## ScAlN2 in C2/m, (010) surface, 7.6 Å film
LAK results
electron affinity: 2.9 eV

## α-GeTe in R3m, (11-20) surface, 12.7 Å film
RPBE results
electron affinity: 4.0 eV
measured: GeTe (R3m): electron affinity = 4.2 eV (2e+20 carriers per cm³, from Al-Al2O3-GeTe junction, tunnelling)

## MgGeAs2 (magnesium germanium arsenide) in Pna21, orthorhombic, (010) surface plane, 4.2 Å thick film
GGA-PBEsol results
electron affinity: 4.1 eV

## InAs (indium arsenide), slab model of the (110) surface, roughly 9 Å in thickness, outermost As sites occupied by N
PBE+D3(BJ) results
electron affinity: 4.6 eV

## zinc-blende gallium nitride (110), 6.4 Å thick film
PBEsol+D3(BJ) results
electron affinity: 4.2 eV
measured: GaN (wurtzite, P63mc): electron affinity = 4.1 eV (298 K)

## δ-gallium selenide, freestanding sheet, 2-layer-thick film
HSE06@PBE results
electron affinity: 3.5 eV
measured: GaSe (phase not stated): electron affinity = 3.35 eV

## ordered CdS0.5Se0.5 (11-20) in P3m1, trigonal, 8.6 Å thick film
revTPSS results
electron affinity: 4.2 eV

## Ga2AlP2Sb in P3m1, (11-20) surface, 6.1 Å film
GGA-PBEsol results
electron affinity: 4.9 eV

## Cd2HgSeTe2 (11-20) in P3m1, trigonal, 9.0 Å thick film
GGA-PBE results
electron affinity: 4.1 eV

## beta-ruthenium tetraphosphide (001), 18.6 Å thick film
GGA-PBE results
electron affinity: 4.6 eV

## CdSnPAs (11-20) in R3m, rhombohedral, 8.5 Å thick film
GGA-PBEsol results
electron affinity: 4.5 eV

## HfSSe in P63mc, sheet, 3 layers
vdW-DF-cx results
remark: doubtful
electron affinity: 5.8 eV